tetragonal MnFePd6 in P4/mmm, no. 123, (001)-plane biaxial strain: -0.75% by DFT (PBEsol) => magnetic moment per atom 1.09 μB/atom
cubic LiCoSc2 in Fm-3m, no. 225, in the LiRhSc2 lattice by DFT (r2SCAN) => magnetic moment per atom 0.11 μB/atom
rhombohedral ScBi2FeO6 in R3, no. 146, [0001] axis strained by +1.5%, remaining dimensions unchanged by DFT (PBE) (remark: not the ground state) => magnetic moment per atom 0.50 μB/atom
tetragonal MnFePt6 in P4/mmm, no. 123 by optB86b-vdW => magnetic moment per atom 1.09 μB/atom
SbVTe4, sheet, +1.5% uniaxial strain in its plane, at right angles to a shortest lattice vector by DFT (PBEsol) => magnetic moment per atom 0.15 μB/atom
trigonal AuCrS2 in P-3m1, no. 164, in the AuCrSe2 lattice by RPBE => magnetic moment per atom 0.75 μB/atom
Cr2HfO5 in C2/c by DFT (r2SCAN) => magnetic moment per atom 0.75 μB/atom
tetragonal NaMnAs in P4/nmm, no. 129 by revPBE => magnetic moment per atom 0.00 μB/atom
orthorhombic CoNiSn2 in Pmma, no. 51 by DFT (PBEsol) => magnetic moment per atom 0.11 μB/atom
rhombohedral Ta4OsFe2Ir in R-3m, no. 166, uniaxially strained by -3.6% along [0001] by DFT (PBEsol) => magnetic moment per atom 0.44 μB/atom
Lu2MnPtO6 in P21/c by PBE+U => magnetic moment per atom 0.00 μB/atom
tetragonal Sc3V3Tl2C2 in P-4m2, no. 115 by DFT (PBEsol) => magnetic moment per atom 0.28 μB/atom